{"compound": "2×1 reconstruction of Si(100) saturated with one H per dimer atom, compared against amorphous SiO2 carrying 4.1 OH per nm²", "system": "initial uptake of methoxo(methyl)bis(methylcyclopentadienyl)hafnium with no inhibitor, p_precursor = 10 Pa", "method": "transition-state theory on optB88-vdW//r2SCAN+rVV10 (no better than guessing on published processes)", "remark": "r2SCAN+rVV10 missed its lab check on sticking probabilities; first steps on ideal surfaces, not a film's selectivity; one patch of a glass that a learned potential made; the reference surface relaxed to a lower form; the slab has a lower form; this approach missed its lab check on selectivity; uptake on H-terminated Si may be too low", "log10 of the uptake rate on hydrogen-terminated silicon relative to SiO2 at 150 °C": -12.7, "log10 of the uptake rate on hydrogen-terminated silicon relative to SiO2 at 250 °C": -11.3, "log10 of the uptake rate on hydrogen-terminated silicon relative to SiO2 at 350 °C": -10.3}